According to r²SCAN+rVV10, C12H12ClNO2S3 (space group P-1) has a hole effective mass along a of 2.8 mₑ, a hole mass 5° off the ab-plane normal of 3.5 mₑ and a hole effective mass at 2° from the normal to the ac plane of 23 mₑ.

According to r²SCAN+U, Fe4NiO8Zn (space group R3m, No. 160) has a mh* (ab plane) of 10 mₑ and a hole effective mass along c of 4.6 mₑ.

At the r2SCAN meta-GGA level, GeNa8O18Si6 (space group R-3m, No. 166) shows a mh* (ab plane) of 8.2 mₑ and a hole effective mass along c of 14 mₑ.

At the r²SCAN+rVV10 level, CuF6In (space group C2/m, No. 12) shows a hole effective mass along b of 4.8 mₑ and a mh* (9° from a) of 23 mₑ.

At the r²SCAN+rVV10 level, PbBiO2F (space group P3m1) shows a mh* (ab plane) of 1.4 mₑ and a hole effective mass along c of 1.9 mₑ.

At the r²SCAN+U level, Bi3MnO7 (space group Pm, No. 6) shows a m*h (10° off [101]) of 10 mₑ, a hole effective mass along b of 13 mₑ and a m*h (11° off [10−1]) of 14 mₑ.

According to r2SCAN meta-GGA, AgLi3S6Zr2 (space group C2/m, No. 12) has a hole effective mass along c of 0.39 mₑ, a hole effective mass along b of 1.1 mₑ and an effective mass of holes normal to the (100) plane of 22 mₑ.

At the r2SCAN meta-GGA level, Na2Ga2SeS2 (space group C2/m) shows a hole mass 8° off the ab-plane normal of 0.32 mₑ, a hole effective mass along b of 2.4 mₑ and a mh* (8° from a) of 3.5 mₑ.

According to r²SCAN+rVV10, KRbSe3Si (space group C2/m, No. 12) has a hole effective mass along b of 1.7 mₑ, a hole mass 10° off the ab-plane normal of 1.9 mₑ and a mh* (10° from a) of 5.3 mₑ.

According to r²SCAN+rVV10, In2Li2STe3 (space group C2, No. 5) has a mh* (17° from a) of 0.23 mₑ, a hole effective mass along b of 1.1 mₑ and a hole mass 17° off the ab-plane normal of 6.1 mₑ.

According to r2SCAN meta-GGA, CuMg2WO6 (space group P21/c) has a hole effective mass along b of 6.1 mₑ, a mh* (5° from a) of 9.5 mₑ and a hole mass 5° off the ab-plane normal of 16 mₑ.

At the r²SCAN+U level, BFe2MgO5 (space group Pbam, No. 55) shows a hole effective mass along c of 13 mₑ and a hole effective mass along a of 26 mₑ.

At the r²SCAN+rVV10 level, Ag4InS8Y3 (space group R-3m, No. 166) shows a mh* (ab plane) of 0.78 mₑ and a hole effective mass along c of 0.65 mₑ.

At the r²SCAN+rVV10 level, C12H8Ag2FeN8 (space group C2/c, No. 15) shows a valence-band hole effective mass at an angle of 9° to c of 3.8 mₑ and a valence-band hole effective mass at an angle of 9° to the reciprocal axis a* of 13 mₑ.

According to r2SCAN meta-GGA, CaO5Si2 (space group P-1, No. 2) has a hole effective mass mh* at 33° from [010] of 2.1 mₑ, a valence-band hole effective mass at an angle of 34° to the reciprocal axis a* of 4.3 mₑ and a hole mass 4° off the ab-plane normal of 28 mₑ.

According to r2SCAN meta-GGA, BiCu2O2Se2Y (space group P4mm, No. 99) has a mh* (ab plane) of 1.4 mₑ and a hole effective mass along c of 3.1 mₑ.

At the r²SCAN+U level, F5Mn6O7 (space group P1, No. 1) shows a hole effective mass mh* at 11° from [010] of 1.2 mₑ and a valence-band hole effective mass at an angle of 11° to the reciprocal axis a* of 2.2 mₑ.

According to r²SCAN+U, NaCu2UBr8 (space group P-1) has a mh* (4° from a) of 1.6 mₑ and a m*h (3° off [01−1]) of 11 mₑ.

According to r²SCAN+rVV10, Tl3Nd2ErSe6 (space group C2/m) has a hole effective mass perpendicular to the ab plane of 0.18 mₑ, a hole effective mass along a of 0.41 mₑ and a hole effective mass along b of 0.41 mₑ.

At the r²SCAN+U level, F7MnRb3 (space group P4/mbm, No. 127) shows a mh* (ab plane) of 4.2 mₑ and a hole effective mass along c of 12 mₑ.

At the r2SCAN meta-GGA level, Li6NIBr2 (space group C2/m) shows a mh* (3° from a) of 2.0 mₑ, a hole effective mass along b of 7.7 mₑ and a hole mass 3° off the ab-plane normal of 16 mₑ.

According to r²SCAN+rVV10, BrORb3 (space group Pnma, No. 62) has a hole effective mass along b of 3.7 mₑ.

At the r²SCAN+rVV10 level, Cs2Mg2SbAs (space group P4mm) shows a mh* (ab plane) of 0.47 mₑ and a hole effective mass along c of 4.0 mₑ.

According to r²SCAN+rVV10, C5H5Ag2Cl2NS (space group P21/c, No. 14) has a hole effective mass along b of 6.9 mₑ, a valence-band hole effective mass at an angle of 15° to the reciprocal axis a* of 12 mₑ and a valence-band hole effective mass at an angle of 15° to c of 19 mₑ.